With vdW-DF3-opt2, we obtain for EuPO4 in P21/c a Eu spin moment of 6.07 Bohr magnetons.